{"compound": "CH3OH(ads) → CH3O(ads) + H(ads) on Me-amd-precovered (2.4 nm⁻²) Ru(10-15)", "system": "1.69 nm² cell, Me-amd: N,N'-dimethylacetamidinate", "method": "rev-vdW-DF2", "remark": "this method missed its lab check on clean surfaces' barriers", "activation energy (E_a) relative to the adsorbed reactant state [eV]": 0.60, "E_TS − E(separately adsorbed products) [eV]": 1.15}
{"compound": "the reaction CH3OH* → CH3O* + H* on Mo(110) precovered with 10.7 O per nm²", "system": "1.12 nm² cell", "method": "optB88-vdW//rev-vdW-DF2", "remark": "the same calculation in rev-vdW-DF2 missed its lab check on clean surfaces' barriers; the layer has a lower arrangement that the search missed", "activation energy (E_a) relative to the adsorbed reactant state [eV]": 0.72, "transition-state destabilization relative to the clean surface, both energies referenced to the gas (positive = less stable) [eV]": 0.21}